Calculated properties

vdW-DF2 predicts that a (101) slab of LaSc5Zn4 (roughly 10 angstroms thick, using the ordered phase's crystallographic axes, outermost scandium atoms replaced by hafnium) has a work function Φ of 4.01 eV.